Computed values

Compound, Space group, Case, Method, Remark, Result
hexagonal TaVB4, P6/mmm, "(11-20)-oriented surface, 4.6 Å thick layer", PBEsol+DMFT, -, largest long-lived d-shell local moment in the paramagnetic state 0.159 Bohr magnetons; maximum short-time (τ = 0) d-shell moment 1.801 Bohr magnetons; quasiparticle mass enhancement factor m*/mb 1.102
orthorhombic TiTa2Ge6, C222, -, PBEsol+DMFT, -, largest long-lived d-shell local moment in the paramagnetic state 0.101 Bohr magnetons; maximum short-time (τ = 0) d-shell moment 1.629 Bohr magnetons; quasiparticle mass enhancement factor m*/mb 1.041
CoPt, P4/nmm, "(001) surface, 21.7 Å film", PBEsol+DMFT, -, largest long-lived d-shell local moment in the paramagnetic state 1.251 Bohr magnetons; maximum short-time (τ = 0) d-shell moment 1.784 Bohr magnetons; quasiparticle mass enhancement factor m*/mb 2.831
rhombohedral Mn3PtS8, R-3m, "free-standing 2D crystal, number of layers: 2", PBEsol+DMFT, -, largest long-lived d-shell local moment in the paramagnetic state 3.191 Bohr magnetons; maximum short-time (τ = 0) d-shell moment 3.419 Bohr magnetons
orthorhombic KSr2RuO5, Immm, "(010)-oriented surface, 12.2 Å thick layer", PBEsol+DMFT, not the ground state, largest long-lived d-shell local moment in the paramagnetic state 2.367 Bohr magnetons; maximum short-time (τ = 0) d-shell moment 2.680 Bohr magnetons
ScHfIrCo, F-43m, "(110) surface, 6.7 Å film", PBEsol+DMFT, -, largest long-lived d-shell local moment in the paramagnetic state 0.408 Bohr magnetons; maximum short-time (τ = 0) d-shell moment 1.507 Bohr magnetons; quasiparticle mass enhancement factor m*/mb 1.323
triclinic Mg2CuAs2O8, P-1, -, PBEsol+DMFT, -, largest long-lived d-shell local moment in the paramagnetic state 0.860 Bohr magnetons; maximum short-time (τ = 0) d-shell moment 0.940 Bohr magnetons
rhombohedral Hf2ZrNbN4, R-3m, "(11-20)-oriented surface, 4.7 Å thick layer", PBEsol+DMFT, -, largest long-lived d-shell local moment in the paramagnetic state 0.179 Bohr magnetons; maximum short-time (τ = 0) d-shell moment 1.640 Bohr magnetons; quasiparticle mass enhancement factor m*/mb 1.041
tetragonal MnNi14As, P4/mmm, "V_Ni (q = 0) center (site 1 of 5), supercell size: 32 atoms", PBEsol+DMFT, -, largest long-lived d-shell local moment in the paramagnetic state 3.502 Bohr magnetons; maximum short-time (τ = 0) d-shell moment 3.670 Bohr magnetons
rhombohedral Co3PdNi, R3m, "Fe_Co center (next to 9 Co and 3 Ni), 16.7% Fe substitution", PBEsol+DMFT, -, largest long-lived d-shell local moment in the paramagnetic state 1.983 Bohr magnetons; maximum short-time (τ = 0) d-shell moment 2.472 Bohr magnetons
orthorhombic HfMnIr2, Pmmm, "V_Hf (q = 0) center, supercell size: 32 atoms", PBEsol+DMFT, -, largest long-lived d-shell local moment in the paramagnetic state 3.743 Bohr magnetons; maximum short-time (τ = 0) d-shell moment 3.879 Bohr magnetons
Ta2AlC MAX phase, -, "Mn_Al center, 12.5% Mn substitution", PBEsol+DMFT, -, largest long-lived d-shell local moment in the paramagnetic state 3.313 Bohr magnetons; maximum short-time (τ = 0) d-shell moment 3.529 Bohr magnetons